| compound | space group | case | method | inversion energy by r2SCAN (negative if inverted) [eV] |
|---|---|---|---|---|
| Bi2PoTe2 | R-3m | - | r2SCAN with spin-orbit coupling | -0.72 |
| NaZnBi | P4/nmm | - | r2SCAN with spin-orbit coupling | 0.00 |
| GeSbTe | P-3m1 | - | r2SCAN with spin-orbit coupling | -0.02 |
| Ba3Sn2Te2 | R-3m | - | r2SCAN with spin-orbit coupling | -0.37 |
| ThCuSbO | P4/nmm | - | r2SCAN with spin-orbit coupling | -0.29 |
| PbSnS2 | P4/mmm | - | r2SCAN with spin-orbit coupling | -0.74 |
| NaZnAs | P4/nmm | - | r2SCAN with spin-orbit coupling | 0.95 |
| TlIrBr6 | R-3m | - | r2SCAN with spin-orbit coupling | 0.49 |
| BaMgPb | P4/nmm | - | r2SCAN with spin-orbit coupling | -0.06 |
| BaGaSnH | P3m1 | - | r2SCAN with spin-orbit coupling | 0.49 |
| BaSn2Bi2Sb2 | R-3m | - | r2SCAN with spin-orbit coupling | -0.86 |
| La2BiN | P4/nmm | - | r2SCAN with spin-orbit coupling | -0.22 |
| KCd4As3 | R-3m | - | r2SCAN with spin-orbit coupling | -0.20 |
| ordered Sn0.5Ge0.5Se | R-3m | - | r2SCAN with spin-orbit coupling | 0.34 |
| LiBa2YPb2 | P-4m2 | - | r2SCAN with spin-orbit coupling | 0.01 |
| ordered Hg0.5Zn0.5Te | I-42d | - | r2SCAN with spin-orbit coupling | 0.37 |
| MgIn2SnP4 | I-4 | - | r2SCAN with spin-orbit coupling | 1.27 |
| K2PtAt6 | I4/mmm | - | r2SCAN with spin-orbit coupling | -0.14 |
| RbNa2Bi | P63/mmc | - | r2SCAN with spin-orbit coupling | -0.34 |
| Y2CI2 | P-3m1 | - | r2SCAN with spin-orbit coupling | 1.17 |
| Pb2PoSe | R-3m | - | r2SCAN with spin-orbit coupling | 0.13 |
| HgO2 | C2/m | - | r2SCAN with spin-orbit coupling | 1.67 |
| BaPo2 | P42/mnm | - | r2SCAN with spin-orbit coupling | -0.05 |
| Bi3TeBr | R3m | - | r2SCAN with spin-orbit coupling | -0.01 |
| NaMnBi | P4/nmm | spins: c | r2SCAN with spin-orbit coupling | 0.73 |
| cubic germanium selenide | - | - | r2SCAN with spin-orbit coupling | -0.09 |
| Rb4HgP2 | R-3m | - | r2SCAN with spin-orbit coupling | 1.24 |
| BaIn2Sb2 | P-6m2 | - | r2SCAN with spin-orbit coupling | -0.24 |
| Ca2AuN | Cmcm | - | r2SCAN with spin-orbit coupling | 1.47 |
| BaSn2P2 | R-3m | - | r2SCAN with spin-orbit coupling | 0.08 |
| SrCdBi2 | I4/mmm | - | r2SCAN with spin-orbit coupling | 0.19 |
| tin telluride | P63/mmc | - | r2SCAN with spin-orbit coupling | -0.42 |